Computed values

Q: What does hybrid DFT (HSE06) give for Na₂Se in Cmcm (on the lattice of Ag2Se)?
A: The calculated smallest direct gap is 2.666 eV.